Calculated properties

LiBiS (P2₁/m) | vdW-DF2 | lowest optical phonon at the zone centre (negative if imaginary): 23.49 cm⁻¹
C₂F₆Hg₂O₆S₂ (P1̄) | LDA (remark: doubtful) | mean electron effective mass: 6.26 m_e
In₄B₂Sb₃As₃ (P4̄m2) | PET-MAD-S 1.6 (machine-learned potential) | elastic constant C44: 35.29 GPa | Poisson's ratio (Hill average): 0.304 | Vickers hardness (empirical estimate): 4.277 GPa | longitudinal speed of sound in a polycrystal: 4.162 km/s | transverse speed of sound in a polycrystal: 2.210 km/s | elastic Debye temperature: 249.6 K
LN-type zinc metatitanate | MACE-MPA-0 (machine-learned potential) | energy relative to the R-3 order with 25% unlike pairs: 25.22 meV/atom
carbon diselenide (CSe₂) (Cmce), at 3 gigapascals | rVV10 | calculated smallest direct gap: 1.214 eV
TiGe₃ (Cmcm) | PET-MAD-S 1.6 (machine-learned potential) | formation energy: -0.2 eV/atom
CaHfPb₂O₆ (F4̄3m) | HSEsol+SOC | calculated band gap: 3.9 eV
Pd₆AlSn (Amm2) | r2SCAN | formation energy: -0.5 eV/atom
K₂PtC₆N₆ (P3̄1m) | r2SCAN | hole mass (harmonic mean over directions): 4.246 m_e | shear modulus (Hill average): 3.95 GPa | Young's modulus (Hill average): 10.95 GPa | elastic constant C11: 17.00 GPa | elastic constant C12: 14.17 GPa
SnGe3Te4 (Pmmm) | SCAN0 | calculated smallest direct gap: 0.483 eV
La₄Pd₃Rh (P1̄) | r2SCAN | density of states within about 0.4 eV of the Fermi level: 0.684 states/eV per atom
Mg₂CdAs₂O₈ (P1̄), lattice parameters set to Mg₂CuAs₂O₈ values | PBEsol | hole mass (harmonic mean over directions): 2.553 m_e
Nb₅Ir₄Pd (P4/mmm) | optB88-vdW (remark: doubtful: it includes the strain energy of another functional's geometry) | formation energy: -0.5 eV/atom
CeNi2P2 (I4/mmm) | r2SCAN | lattice constant a: 3.933 Å | density: 7.352 g/cm³ | mean distance to the nearest neighbour: 2.428 Å | shortest distance from P to its first shell of neighbours: 2.280 Å
VPd₃ (Pm3̄m), under biaxial strain of -0.5% in the (001) plane | r2SCAN-L | net magnetic moment: 0.3 μB/atom
Be₂HgSSe₂ (Cmc2₁) | SevenNet-l3i5 (machine-learned potential) (remark: without LO-TO splitting) | highest zone-center phonon frequency: 524 cm-1